Simulation summary

According to r²SCAN, V2Co2Pt (No. 127) has an electronic density of states N(EF) with SO coupling of 0.40 per eV per atom and a cohesion energy calculated with SO coupling of 4.98 eV atom⁻¹.
At the r²SCAN level, Ti6Co2Pt (No. 71) shows an electronic density of states N(EF) with SO coupling of 0.87 per eV per atom and a cohesion energy calculated with SO coupling of 5.07 eV atom⁻¹.
According to r²SCAN, Mg6In5Sn (No. 71) has an electronic density of states N(EF) with SO coupling of 0.36 per eV per atom.
At the r²SCAN level, Sr2InSn (Fm-3m) shows an electronic density of states N(EF) with SO coupling of 0.63 per eV per atom.
According to r2SCAN+rVV10, Cs3PbBi2 (Ibam) has an electronic density of states N(EF) with SO coupling of 0.48 per eV per atom.
At the r²SCAN level, La6Rh2PtN (No. 146) shows an electronic density of states N(EF) with SO coupling of 0.79 per eV per atom and a cohesion energy calculated with SO coupling of 5.19 eV atom⁻¹.
At the r²SCAN level, TiTaRhAu (No. 99) shows an electronic density of states N(EF) with SO coupling of 0.46 per eV per atom.
At the r²SCAN level, CaLaNiAu (No. 38) shows an electronic density of states N(EF) with SO coupling of 0.71 per eV per atom.
At the r²SCAN level, PuCoBC (No. 129) shows an electronic density of states N(EF) with SO coupling of 0.62 per eV per atom.
According to r2SCAN+rVV10, SrRhBi3 (No. 31) has an electronic density of states N(EF) with SO coupling of 0.51 per eV per atom.
At the r²SCAN level, MnRh12Pt3 (No. 123) shows an electronic density of states N(EF) with SO coupling of 1.32 per eV per atom and a cohesion energy calculated with SO coupling of 5.18 eV atom⁻¹.
According to r2SCAN+U+rVV10, Rb2CuMnI6 (No. 8) has an electronic density of states N(EF) with SO coupling of 0.12 per eV per atom.
At the r²SCAN level, MoPt2 (No. 139) shows an electronic density of states N(EF) with SO coupling of 0.64 per eV per atom.
According to r2SCAN+rVV10, Ta7Te12 (No. 12) has an electronic density of states N(EF) with SO coupling of 0.44 per eV per atom.
According to r²SCAN, YTaSi (I4/mmm) has an electronic density of states N(EF) with SO coupling of 0.56 per eV per atom and a cohesion energy calculated with SO coupling of 6.06 eV atom⁻¹.
At the r²SCAN level, LaRhPdSn2 (No. 11) shows an electronic density of states N(EF) with SO coupling of 0.57 per eV per atom.
According to r²SCAN, ScPtAl4Ge2 (R-3m) has an electronic density of states N(EF) with SO coupling of 0.20 per eV per atom.
According to r²SCAN, MgAu5In2 (No. 139) has an electronic density of states N(EF) with SO coupling of 0.28 per eV per atom.
At the r²SCAN level, TiTaFeRu (P4mm) shows an electronic density of states N(EF) with SO coupling of 0.54 per eV per atom and a cohesion energy calculated with SO coupling of 6.12 eV atom⁻¹.
At the r²SCAN level, ZrTa2Ir2Ga2 (No. 166) shows an electronic density of states N(EF) with SO coupling of 0.18 per eV per atom.
At the r²SCAN level, Ba4CuAu (No. 14) shows an electronic density of states N(EF) with SO coupling of 0.90 per eV per atom.
At the r2SCAN+U level, Sr2MnCrCmO7 (No. 107) shows an electronic density of states N(EF) with SO coupling of 0.17 per eV per atom.
According to r²SCAN, HfZr3Ga2 (Fmm2) has an electronic density of states N(EF) with SO coupling of 0.84 per eV per atom.
At the r²SCAN level, MoFe4Ir15 (No. 123) shows an electronic density of states N(EF) with SO coupling of 0.80 per eV per atom.
According to r2SCAN+rVV10, SrIrSb2 (Immm) has an electronic density of states N(EF) with SO coupling of 0.35 per eV per atom.
At the r²SCAN level, RaPa4O10 (No. 139) shows an electronic density of states N(EF) with SO coupling of 0.51 per eV per atom.
According to r²SCAN, Zr3RhPt2ZnAl2 (No. 38) has an electronic density of states N(EF) with SO coupling of 0.57 per eV per atom and a cohesion energy calculated with SO coupling of 5.54 eV atom⁻¹.
At the r2SCAN+rVV10 level, Tl2NpBr8 (No. 12) shows an electronic density of states N(EF) with SO coupling of 0.32 per eV per atom.
According to r²SCAN, Ca2ScIr4Ge3 (No. 115) has an electronic density of states N(EF) with SO coupling of 0.40 per eV per atom.
At the r²SCAN level, YMnSb3 (No. 57) shows an electronic density of states N(EF) with SO coupling of 0.35 per eV per atom.
At the r²SCAN level, HfZr2Co2 (P4/mbm) shows an electronic density of states N(EF) with SO coupling of 1.09 per eV per atom and a cohesion energy calculated with SO coupling of 5.43 eV atom⁻¹.
At the r2SCAN+rVV10 level, TiV3Te8 (R-3m) shows an electronic density of states N(EF) with SO coupling of 0.33 per eV per atom.